First-principles data

Compound	Space group	System	Functional	Calculated band gap [eV]
MgBi2TiO6	R-3, rhombohedral	+1.5% biaxial strain in the (0001) plane, other dimensions held	HSE06 hybrid DFT	3.8
Cd5S3Se2	R3m, rhombohedral	+2% biaxial strain in the (0001) plane	DFT-LDA	0.5
MgCd4Te5	Imm2, orthorhombic	+3.6% biaxial strain in the (010) plane, other dimensions held	GGA-PBE	0.6
B3Sb2As	Imm2, orthorhombic	+1.5% biaxial strain in the (001) plane	HSE06+D3(BJ)	1.1